{"compound": "MgNiRhSb", "space_group": "F-43m", "method": "r2SCAN", "states at the Fermi level [per eV per atom]": 0.60}
{"compound": "Ca3Co3N5", "space_group": "P-1, triclinic", "method": "r2SCAN", "states at the Fermi level [per eV per atom]": 0.20}